Within DFT-r2SCAN, Lu₂NiSn₆ (space group No. 65) (r2SCAN structure, axes a < c < b) is found to have a ballistic conductance per area (across the (111) plane) of 0.454 ×10¹⁵ S/m². La₃Ni₃Zn (space group No. 63) (r2SCAN structure, axes a < b < c) was studied in DFT-PBEsol, where its ballistic conductance per area (across the (001) plane) equals 0.357 ×10¹⁵ S/m², its ballistic conductance per area (across the (100) plane) equals 0.444 ×10¹⁵ S/m², its ballistic conductance per area (across the (010) plane) equals 0.302 ×10¹⁵ S/m², its ballistic conductance per area (across the (110) plane) equals 0.428 ×10¹⁵ S/m², its ballistic conductance per area (across the (101) plane) equals 0.443 ×10¹⁵ S/m² and its ballistic conductance per area (across the (011) plane) equals 0.342 ×10¹⁵ S/m². Within r2SCAN + spin-orbit coupling, L12 TiPd₃ (r2SCAN structure) is found to have a ballistic conductance per area (across the (001) plane) of 0.232 ×10¹⁵ S/m², a ballistic conductance per area (across the (110) plane) of 0.237 ×10¹⁵ S/m² and a ballistic conductance per area (across the (111) plane) of 0.236 ×10¹⁵ S/m². Within DFT-HSE06, CrB-type NbB (r2SCAN structure, axes c < a < b) is found to have a ballistic conductance per area (across the (001) plane) of 0.563 ×10¹⁵ S/m², a ballistic conductance per area (across the (100) plane) of 0.439 ×10¹⁵ S/m², a ballistic conductance per area (across the (010) plane) of 0.550 ×10¹⁵ S/m², a ballistic conductance per area (across the (110) plane) of 0.454 ×10¹⁵ S/m², a ballistic conductance per area (across the (101) plane) of 0.492 ×10¹⁵ S/m² and a ballistic conductance per area (across the (011) plane) of 0.563 ×10¹⁵ S/m². Ga (space group No. 63) (r2SCAN structure, axes a < c < b) was studied in DFT-PBEsol (remark: the lattice has imaginary phonons at 295 K in one or more functionals), where its ballistic conductance per area (across the (001) plane) equals 1.26 ×10¹⁵ S/m², its ballistic conductance per area (across the (100) plane) equals 0.978 ×10¹⁵ S/m², its ballistic conductance per area (across the (010) plane) equals 1.02 ×10¹⁵ S/m², its ballistic conductance per area (across the (110) plane) equals 0.992 ×10¹⁵ S/m², its ballistic conductance per area (across the (101) plane) equals 1.15 ×10¹⁵ S/m² and its ballistic conductance per area (across the (011) plane) equals 1.20 ×10¹⁵ S/m². Within DFT-HSE06, ScPtP (space group No. 62) (r2SCAN structure, axes b < a < c) (remark: its Fermi surface is small, so slight doping could change this greatly) is found to have a ballistic conductance per area (across the (001) plane) of 0.0420 ×10¹⁵ S/m², a ballistic conductance per area (across the (100) plane) of 0.0426 ×10¹⁵ S/m², a ballistic conductance per area (across the (010) plane) of 0.0579 ×10¹⁵ S/m², a ballistic conductance per area (across the (110) plane) of 0.0549 ×10¹⁵ S/m², a ballistic conductance per area (across the (101) plane) of 0.0398 ×10¹⁵ S/m² and a ballistic conductance per area (across the (011) plane) of 0.0550 ×10¹⁵ S/m². Within DFT-r2SCAN, RhSn2 (space group I4/mcm) (r2SCAN structure) is found to have a ballistic conductance per area (across the (001) plane) of 0.433 ×10¹⁵ S/m², a ballistic conductance per area (across the (100) plane) of 0.546 ×10¹⁵ S/m², a ballistic conductance per area (across the (110) plane) of 0.516 ×10¹⁵ S/m², a ballistic conductance per area (across the (101) plane) of 0.478 ×10¹⁵ S/m² and a ballistic conductance per area (across the (111) plane) of 0.487 ×10¹⁵ S/m². Lu₃TlC (space group No. 221) (r2SCAN structure) was studied in LAK (remark: its Fermi surface is small, so slight doping could change this greatly), where its ballistic conductance per area (across the (001) plane) equals 0.0445 ×10¹⁵ S/m², its ballistic conductance per area (across the (110) plane) equals 0.0406 ×10¹⁵ S/m² and its ballistic conductance per area (across the (111) plane) equals 0.0415 ×10¹⁵ S/m².